{"compound": "low-density a-InGaZnO4 model with ρ = 4.75 g·cm⁻³", "system": "Zn atom (bonded to 3 O at 1.86 to 1.96 Å), defect-free, quenched sample 4", "method": "r²SCAN", "remark": "such values missed their lab check; a learned potential made the glass", "quadrupole coupling C_Q of ⁶⁷Zn [MHz]": 49.5, "field-gradient asymmetry η": 0.45}